compound, space group, system, method, calculated minimum direct energy gap [eV]
trigonal Al3PAsSb, P3m1, +1.6% isotropic strain within the (11-20) plane, HSE06, 1.160